Calculated properties

wurtzite AlN with La on 33.3% of the cation sites, (0001) film at -2% biaxial strain, one quasi-random Al32La16N48 cell by DFT-LDA (remark: not checked against measurements) -> longitudinal sound speed along c at open circuit 7.10 km/s
gas-phase reaction Zn(NEt2)2 + H2S → Zn(NEt2)(SH) + HNEt2 by ωB97M-V//PBE0-D3(BJ) (remark: not checked against measurements) -> reaction enthalpy at 298 K -72.4 kJ/mol, Gibbs energy of reaction at 298 K and 1 bar -84 kJ/mol, Gibbs energy of reaction at 500 K and 1 bar -93 kJ/mol, Gibbs energy of reaction at 700 K and 1 bar -102 kJ/mol
cubic gallium monophosphide, Al hopping between interstitial positions, path: the lowest for long-range travel, charge +1 by r2SCAN meta-GGA (remark: a rival form or path lies close; not checked against measurements) -> lowest principal value of the saddle's elastic dipole less the ground state's orientation average (positive if it expands the crystal) -2.3 eV, middle principal value of the saddle's elastic dipole less the ground state's orientation average (positive if it expands the crystal) -2.3 eV, highest principal value of the saddle's elastic dipole less the ground state's orientation average (positive if it expands the crystal) 9.1 eV
isolated Ne atom on suspended monolayer h-BN with one B monovacancy, TS geometry for crossing the membrane by rev-vdW-DF2 on r2SCAN+rVV10 geometries -> net spin moment 1 μB, size of the largest atomic moment that opposes the main one (in its PAW sphere) 0.61 μB, size of the largest atomic moment (in its PAW sphere) 0.62 μB
SiI4 adsorbed on Si-terminated C49-TiSi2(021) (axes a < c < b) by optB88-vdW//rev-vdW-DF2 (remark: the same calculation in rev-vdW-DF2 missed its lab check on binding energies; some starts fell apart, so it may be short-lived) -> harmonic free energy of adsorption at 10 Pa (200 °C) 0.56 eV, harmonic free energy of adsorption at 10 Pa (300 °C) 0.83 eV, harmonic free energy of adsorption at 10 Pa (400 °C) 1.08 eV
a free-standing (010) film of 6 cation layers cut from monoclinic (P21/c) Hf0.5Zr0.5O2, Hf and Zr in alternate planes, in-plane lattice relaxed, with areas as cut, bare by PBEsol on r2SCAN+rVV10 geometries (remark: not checked against measurements) -> surface energy (mean of both faces) 1.35 J/m2, energy relative to the bulk monoclinic (P21/c) phase 372.1 meV per cation, magnitude of the difference between its faces' vacuum levels 0.02 eV
reaction Ru(Me-amd)2(CO)2(g) + 6 Al(C2H5)3(g) → RuAl6(s) + 2 CH3CHNCH3(g) + 13 C2H4(g) + 6 C2H6(g) + 2 CO(g) + 2 NH3(g), Me-amd: N,N'-dimethylacetamidinate by optB88-vdW//rev-vdW-DF2 (remark: this method missed its lab check, putting depositions too far uphill) -> electronic reaction energy 6.26 eV, reaction free energy with each gas at 1 bar (200 °C) -5.93 eV, reaction free energy with each gas at 1 bar (300 °C) -8.28 eV, reaction free energy with each gas at 1 bar (400 °C) -10.56 eV
amorphous phase of In-Ga-Zn-O with 10:1:1 cation stoichiometry, O atom (bonded to 4 In; 3.14 Å from the defect) at an O vacancy holding two H (charge 0; as two H on metals; the missing O was bonded to 4 In; nearest metals In at 2.1 Å, In at 2.2 Å, In at 2.3 Å, In at 2.3 Å and In at 3.4 Å) by LAK on r2SCAN geometries (remark: such values missed their lab check; a learned potential made the glass) -> quadrupole coupling C_Q of ¹⁷O -1.59 MHz